- ringwoodite (dimagnesium silicate): PBEsol theoretical band-gap energy 4.93 eV; vs measured: Mg2SiO4 (forsterite, Pnma): band gap = 8.8 eV (298 K, approximate value)
- TaAl (space group P6<sub>3</sub>/mmc): MS-B86bl theoretical band-gap energy 0.00 eV; vs measured: TaAl (phase not stated): band gap = 0 eV (metallic, no gap)